{"compound": "ordered Ge0.5Si0.5O2", "space_group": "P-421m", "method": "PBE", "volume [Å³ per atom]": 8.9}
{"compound": "spinel MgRh2O4", "space_group": "Fd-3m", "system": "-3% uniaxial strain along [001], other dimensions held", "method": "PBEsol", "remark": "doubtful", "hole mass (harmonic mean over directions) [m_e]": 5.138}
{"compound": "3R-gallium(II) selenide", "system": "biaxial ε_∥ = -1.2%, (0001) plane", "method": "LDA", "lowest optical phonon at the zone centre (negative if imaginary) [cm⁻¹]": 57.87}
{"compound": "CuGaAsBr", "space_group": "I212121", "method": "rSCAN", "mean electron mass [electron masses]": 0.08}
{"compound": "InGa4P4Sb", "space_group": "R3m", "method": "PBEsol", "volume [Å³ per atom]": 22.8}
{"compound": "Fe-Co-Pd-Cu compound Fe3CoPdCu", "space_group": "Amm2", "method": "PBE", "density of states within about 0.2 eV of the Fermi level [states/eV per atom]": 0.700, "spin polarisation near the Fermi level [%]": -57.15, "largest spin moment on one atom [μB]": 2.834}
{"compound": "iridium platinum silicide (IrPt3Si4)", "space_group": "I4mm", "method": "MACE-MPA-0 (machine-learned potential)", "energy of formation [eV per atom]": -0.58}
{"compound": "SnSi2", "space_group": "P3m1", "system": "-2.4% biaxial strain in the (0001) plane", "method": "PBEsol", "density of states within about 0.4 eV of the Fermi level [states/eV per atom]": 0.204}